Calculated properties

We ran r²SCAN+U on V3(PO4)2 [P4332] and found that its maximum local magnetic moment is 2.19 μ_B, its spontaneous magnetization is 0.00 T and its FM stabilisation energy against the most favourable competing order is -199 meV per magnetic atom.
When monoclinic Sr2AlGeRu2O10 [P2/c, monoclinic] is calculated with r2SCAN, the bulk modulus B0 is 127 GPa.